Calculated properties

GGA-PBEsol run on Cd5MgS5Se (space group P31m, trigonal) finished: θ_D^el = 220.0 K
MS2 run on CsCu3S2 (space group P-3m1, trigonal) finished: hole eff. mass (directional harmonic avg.) = 0.621 m_e
rev-vdW-DF2 run on GeSb2Se4, 2D sheet, +1% uniaxial strain in its plane, at right angles to a shortest lattice vector (remark: doubtful) finished: electron affinity χ = 5.03 eV
PET-OMat-S (machine-learned potential) run on BaBi2Ca2 (space group P-3m1, trigonal) finished: Voigt–Reuss–Hill shear modulus = 14.55 GPa, Hill-averaged Young's modulus = 36.70 GPa, elastic stiffness c11 = 45.93 GPa, elastic stiffness c12 = 20.10 GPa, elastic stiffness c13 = 17.25 GPa, elastic stiffness c33 = 33.44 GPa
SCAN run on CrN3Ti2 (space group P-3m1, trigonal), +2.25% shear strain between [1-100] and [0001] finished: DOS near E_F (about ±0.2 eV) = 0.360 states/eV per atom, spin polarisation of the electronic states near the Fermi level = -0.94 %, maximum local spin moment = 2.622 μB
Tersoff (force field) run on GeSi2 (space group I-4m2), +2% uniaxial strain along [001], other dimensions held (remark: without LO-TO splitting) finished: highest optical phonon frequency at Γ = 500 cm-1
DFT-LDA run on ordered K0.5Na0.5H (space group P4/mmm, tetragonal), +3% shear strain between [110] and [001] finished: strain energy E_s = 0.695 meV/atom, τ_shear = 0.434 GPa
r²SCAN run on Pt2GeSi (space group P21/m), +1% biaxial strain in the (001) plane, other dimensions held finished: DOS near E_F (about ±0.2 eV) = 0.234 states/eV per atom